{"formula": "C", "sg": "Fd-3m", "case": "Hg on C's site, charge +1, spin 3/2, about Td symmetry, nucleus: C with 3 C at 1.49 Å and 1 Hg at 1.94 Å, with the most spin, mean of 4 alike", "xc": "HSE06", "isotropic ¹³C hyperfine coupling a [MHz]": 17.8, "axial ¹³C hyperfine coupling b (A∥ = a + 2b) [MHz]": 16.7, "net spin on the atom (in its Voronoi cell) [electrons]": 0.418, "net s spin on the atom (in its PAW sphere) [electrons]": 0.017, "net p spin on the atom (in its PAW sphere) [electrons]": 0.279}